Simulation summary

r²SCAN with semicore states predicts that an O atom (bonded to 1 In, 1 Ga and 1 Zn at 1.83 to 2.07 Å) (the lower in coupling of 2 such) in a-InGaZnO<sub>4</sub> model prepared by cooling at 270 K/ps (defect-free, melt-quenched sample 1) (remark: such values missed their lab check; a learned potential made the glass) has a ¹⁷O QCC (C_Q) of -5.72 MHz.